r²SCAN+rVV10 gives a sheet of Ge2SeTe (+2% uniaxial strain in its plane, at right angles to a shortest lattice vector, other dimensions held) an electron affinity of 3.63 eV. r2SCAN predicts that a sheet of ZrSe2 has an electron affinity of 5.15 eV. HSE06@PBE gives a sheet of GaS (lattice fixed to that of GaSe) an electron affinity of 4.15 eV. PBEsol gives a sheet of HfSSe an electron affinity of 5.03 eV. r2SCAN gives a sheet of MgBr₂ an electron affinity of 2.00 eV. PBEsol gives a sheet of SrBi2Se4 an electron affinity of 5.01 eV. PW91 gives a sheet of KBiCl₄ an electron affinity of 4.86 eV. PBEsol gives a sheet of Pb2SSe (+2% biaxial strain in its plane) (remark: doubtful) an electron affinity of 3.21 eV. HSE03 gives a sheet of BaBi₂Te₄ (lattice fixed to that of PbBi₂Te₄) an electron affinity of 4.20 eV. LDA predicts that a sheet of Al₅InTe₃Se₃ (both in-plane lattice constants changed by +1%) (remark: doubtful) has an electron affinity of 3.84 eV. HSE06@PBE gives a sheet of InS (both in-plane lattice constants changed by +1.5%) an electron affinity of 4.34 eV. LDA+SOC gives a sheet of W₂Se₃Te (both in-plane lattice constants changed by +2%) (remark: doubtful) an electron affinity of 4.38 eV. HSE03 gives a sheet of SnGePCl (both in-plane lattice constants changed by +0.75%) an electron affinity of 4.27 eV. rVV10 predicts that a sheet of NbOBrI (-1.5% biaxial strain in its plane) (remark: doubtful) has an electron affinity of 4.73 eV. LDA gives a sheet of Mo3SSe3Te2 (-0.5% biaxial strain in its plane) (remark: doubtful) an electron affinity of 3.90 eV. RPBE predicts that a sheet of MoS₂ (uniaxial ε = +3% along the shortest lattice translation) has an electron affinity of 4.46 eV. LDA gives a sheet of ZrS₂ (uniaxial Δa/a0 = +1.5% at fixed transverse dimensions, with a the shortest lattice vector) an electron affinity of 5.56 eV. LDA predicts that a sheet of MoSe₂ (uniaxially strained in-plane by +2.4%, normal to a shortest lattice vector, remaining dimensions unchanged) has an electron affinity of 3.95 eV. PBE gives a sheet of Sn₂PtSSe₅ (both in-plane lattice constants changed by +1.5%) (remark: doubtful) an electron affinity of 4.61 eV. SCAN predicts that a sheet of ScBiSb₂Se₂Te₄ (remark: doubtful) has an electron affinity of 4.64 eV. PBE+D3(BJ) gives a sheet of GaTe an electron affinity of 3.79 eV. PBEsol gives a sheet of ScSbSe₂Te (remark: doubtful) an electron affinity of 3.84 eV. PBE gives a sheet of CdMgCl₄ (both in-plane lattice constants changed by +0.8%) an electron affinity of 3.84 eV. HSE06@PBE predicts that a sheet of GaSbSeTe₂ (remark: doubtful) has an electron affinity of 4.86 eV.